WS3 [#191] by GGA-PBEsol -> cell volume per atom 27.3 Å³ per atom
FeGa2S4, ultrathin sheet by GGA-PBEsol (remark: not the ground state) -> magnetization M 0.53 μB/atom
PbGe [#164] by WC -> calculated energy band gap 0.00 eV
RuMn2Pd [#123] by GGA-PBE -> magnetization M 0.00 μB/atom